Calculated properties

## ordered Mg₀.₄Zn₀.₂Cd₀.₄S₀.₄Te₀.₆ (space group Cm)
r2SCAN+D3(BJ)-ATM results
remark: doubtful: it includes the strain energy of another functional's geometry
excess enthalpy over a mechanical mixture of Imm2 Mg₂Cd₃S₂Te₃ and Imm2 Mg₂Zn₃S₂Te₃: 6.879 meV per atom